First-principles data

1. AlN, substitutional chromium on the aluminum site (CrAl), defect conc. 1E20/cm3, q = +1, 2 unpaired e⁻, directional avg., excl. free-carrier scattering: PBEsol (partly with r²SCAN force constants) + T-matrix and Boltzmann transport (remark: the same calculation in r2SCAN missed its lab check on dopants that give free carriers; the defect's scattering is probably a little low; leaves out scattering by the defect's spin or reorientation) lattice thermal conductivity at room temperature with a boundary scattering length of 20 nm 29.7 W/m·K, lattice thermal conductivity at room temperature with a boundary scattering length of 100 nm 65.5 W/m·K, lattice thermal conductivity at room temperature with a boundary scattering length of 1000 nm 120 W/m·K
2. β-SiC, substitutional potassium on the silicon site (KSi), defect charge +1, spin moment 2 μB, concentration 1·10²⁰ cm⁻³, neglecting scattering by free electrons and holes: r²SCAN + T-matrix and Boltzmann transport (remark: this method missed its lab check on dopants that give free carriers; the defect's scattering is probably a little low; leaves out scattering by the defect's spin or reorientation; may not be converged in the phonon mesh) lattice thermal conductivity at room temperature with a boundary scattering length of 20 nm 28.9 W/m·K, lattice thermal conductivity at room temperature with a boundary scattering length of 100 nm 61.2 W/m·K, lattice thermal conductivity at room temperature with a boundary scattering length of 1000 nm 98.3 W/m·K
3. zinc-blende GeSi (space group F-43m), Mn on Ge's site, ordered model, neutral, 3 unpaired electrons, 1e20 defects/cm³: PBEsol (partly with r²SCAN force constants) + T-matrix and Boltzmann transport (remark: the same calculation in r2SCAN missed its lab check; leaves out scattering by the defect's spin or reorientation; rough, as its electronic state depends on the k-points; the real, disordered material conducts heat much less well) lattice thermal conductivity at room temperature with a boundary scattering length of 20 nm 6.73 W/m·K, lattice thermal conductivity at room temperature with a boundary scattering length of 100 nm 12.3 W/m·K, lattice thermal conductivity at room temperature with a boundary scattering length of 1000 nm 17.3 W/m·K
4. GaN, substitutional sodium on the gallium site (NaGa), charge state -2, free-carrier scattering neglected, defect concentration 1 × 10²⁰ cm⁻³: r²SCAN + T-matrix and Boltzmann transport (remark: this method missed its lab check on dopants that give free carriers; the defect's scattering is probably a little low) κL (⊥ c, 300 K) 134 W/m·K, κph(300 K) along c 129 W/m·K
5. corundum-type Ga2O3, substitutional arsenic on the gallium site (AsGa), direction-averaged, q = +2, n_def = 1e20 cm⁻³, carrier-phonon scattering not included: HSE06 (partly with r²SCAN force constants) + T-matrix and Boltzmann transport (remark: the same calculation in r2SCAN missed its lab check on dopants that give free carriers) κL (300 K, defect mass perturbation only) 14.7 W/m·K
6. InP, substitutional tantalum on the indium site (TaIn), +2 charge state, excluding phonon scattering by free carriers: r²SCAN + T-matrix and Boltzmann transport (remark: this method missed its lab check on dopants that give free carriers; the defect's scattering is probably a little low) lattice thermal conductivity at room temperature for a defect concentration of 1 × 10¹⁷ cm⁻³ 64.0 W/m·K, lattice component of the thermal conductivity at room temperature with 1 × 10¹⁸ defects per cm³ 62.2 W/m·K, 300 K lattice thermal conductivity at a defect density of 1E19 cm-3 50.0 W/m·K, lattice heat conductivity for 1 × 10²⁰ defects per cubic centimetre at room temperature 24.4 W/m·K, κ_lat(300 K) at a defect concentration of 1×10²¹ cm⁻³ 10.1 W/m·K
7. ZnInGaO4 (space group R3m, #160), substitutional silicon on the indium site (SiIn), ordered approximant, 1e20 defects/cc, each with charge +1, excl. free-carrier scattering, directional avg.: PBEsol (partly with r²SCAN force constants) + T-matrix and Boltzmann transport (remark: the same calculation in r2SCAN missed its lab check on dopants that give free carriers; the defect's scattering is probably a little low; the real, disordered material conducts heat much less well) LTC at room temperature with the defect modelled solely by changes in interatomic force constants 21.5 W/m·K
8. cubic BAs (space group F-43m, #216), substitutional carbon on the arsenic site (CAs), -1 charge state, excluding phonon scattering by free carriers: r²SCAN + T-matrix and Boltzmann transport (remark: this method missed its lab check on dopants that give free carriers) lattice thermal conductivity at room temperature for a defect concentration of 1 × 10¹⁷ cm⁻³ 1430 W/m·K, lattice component of the thermal conductivity at room temperature with 1 × 10¹⁸ defects per cm³ 1280 W/m·K, 300 K lattice thermal conductivity at a defect density of 1E19 cm-3 690 W/m·K, lattice heat conductivity for 1 × 10²⁰ defects per cubic centimetre at room temperature 218 W/m·K, κ_lat(300 K) at a defect concentration of 1×10²¹ cm⁻³ 78.7 W/m·K
9. C (space group Fd-3m), interstitial O, neutral, 1e20 defects/cm³: r²SCAN + T-matrix and Boltzmann transport (remark: this method missed its lab check; rough, as an atom is too loosely held to be harmonic) lattice thermal conductivity at room temperature with a boundary scattering length of 20 nm 66.4 W/m·K, lattice thermal conductivity at room temperature with a boundary scattering length of 100 nm 200 W/m·K, lattice thermal conductivity at room temperature with a boundary scattering length of 1000 nm 485 W/m·K
10. monoclinic HfO2 (space group P21/c), V on Hf's site, charge +1, no free-carrier scattering, 1e20 defects/cm³, averaged over directions: HSE06 (partly with r²SCAN force constants) + T-matrix and Boltzmann transport (remark: the same calculation in r2SCAN missed its lab check on dopants that give free carriers; the defect's scattering is probably a little low; the host's anharmonic force constants fit less well than usual) LTC at room temperature with the defect modelled solely by changes in interatomic force constants 9.19 W/m·K
11. bixbyite In2O3 (space group Ia-3), K on In's site, S6-symmetric In site, charge -2, no free-carrier scattering, 1e20 defects/cm³: HSE06 (partly with r²SCAN force constants) + T-matrix and Boltzmann transport (remark: the same calculation in r2SCAN missed its lab check on dopants that give free carriers; the defect's scattering is probably a little low) lattice thermal conductivity at room temperature with a boundary scattering length of 20 nm 3.50 W/m·K, lattice thermal conductivity at room temperature with a boundary scattering length of 100 nm 5.60 W/m·K, lattice thermal conductivity at room temperature with a boundary scattering length of 1000 nm 9.18 W/m·K
12. AlAs, substitutional fluorine on the arsenic site (FAs), uncharged, F shifted off its lattice site, akin to an interstitial next to a vacancy, 1E20 defects per cm³: HSE06 (partly with r²SCAN force constants) + T-matrix and Boltzmann transport (remark: the same calculation in r2SCAN missed its lab check) κL (300 K, defect mass perturbation only) 61.1 W/m·K, LTC at room temperature with the defect modelled solely by changes in interatomic force constants 27.4 W/m·K
13. α-Al2O3, interstitial zinc (Zn(i)), charge state +2, free-carrier scattering neglected, directionally averaged: r²SCAN + T-matrix and Boltzmann transport (remark: this method missed its lab check on dopants that give free carriers; the defect's scattering is probably a little low) lattice thermal conductivity at room temperature for a defect concentration of 1 × 10¹⁷ cm⁻³ 39.5 W/m·K, lattice component of the thermal conductivity at room temperature with 1 × 10¹⁸ defects per cm³ 39.3 W/m·K, 300 K lattice thermal conductivity at a defect density of 1E19 cm-3 37.8 W/m·K, lattice heat conductivity for 1 × 10²⁰ defects per cubic centimetre at room temperature 29.2 W/m·K, κ_lat(300 K) at a defect concentration of 1×10²¹ cm⁻³ 14.7 W/m·K
14. zinc-blende BP (space group F-43m), H on P's site, neutral, H relaxed off the site: HSE06 (partly with r²SCAN force constants) + T-matrix and Boltzmann transport (remark: the same calculation in r2SCAN missed its lab check; from a small supercell, whose images affect the defect strongly) lattice thermal conductivity at room temperature for a defect concentration of 1 × 10¹⁷ cm⁻³ 532 W/m·K, lattice component of the thermal conductivity at room temperature with 1 × 10¹⁸ defects per cm³ 504 W/m·K, 300 K lattice thermal conductivity at a defect density of 1E19 cm-3 367 W/m·K, lattice heat conductivity for 1 × 10²⁰ defects per cubic centimetre at room temperature 159 W/m·K, κ_lat(300 K) at a defect concentration of 1×10²¹ cm⁻³ 51.9 W/m·K
15. β-Si3N4 (space group P6_3/m, #176), interstitial hydrogen (H(i)), direction-averaged, q = -1, n_def = 1e20 cm⁻³, carrier-phonon scattering not included: r²SCAN + T-matrix and Boltzmann transport (remark: this method missed its lab check on dopants that give free carriers; the defect's scattering is probably a little low; this method makes the pure crystal's conductivity far too high) lattice thermal conductivity at room temperature with a boundary scattering length of 20 nm 20.8 W/m·K, lattice thermal conductivity at room temperature with a boundary scattering length of 100 nm 47.0 W/m·K, lattice thermal conductivity at room temperature with a boundary scattering length of 1000 nm 93.8 W/m·K
16. GaAs, substitutional iodine on the arsenic site (IAs), charge state +2, free-carrier scattering neglected, defect concentration 1 × 10²⁰ cm⁻³: HSE06 (partly with r²SCAN force constants) + T-matrix and Boltzmann transport (remark: the same calculation in r2SCAN missed its lab check on dopants that give free carriers) κL (300 K, defect mass perturbation only) 39.3 W/m·K
17. cubic BN, substitutional chromium on the boron site (CrB), defect charge +1, spin moment 2 μB, concentration 1·10²⁰ cm⁻³, neglecting scattering by free electrons and holes: r²SCAN + T-matrix and Boltzmann transport (remark: this method missed its lab check on dopants that give free carriers; the defect's scattering is probably a little low; leaves out scattering by the defect's spin or reorientation) LTC at room temperature with the defect modelled solely by changes in interatomic force constants 430 W/m·K
18. Ge, substitutional hydrogen impurity (HGe), q = -3, H relaxed off-site to a vacancy–interstitial-like geometry, no electron–phonon scattering, defect density 1e20 cm⁻³: r²SCAN + T-matrix and Boltzmann transport (remark: this method missed its lab check on dopants that give free carriers; rough, as its electronic state depends on the k-points; rough, as an atom is too loosely held to be harmonic; sensitive to a small gap between the defect's levels) κL (300 K, defect mass perturbation only) 50.2 W/m·K, LTC at room temperature with the defect modelled solely by changes in interatomic force constants 19.5 W/m·K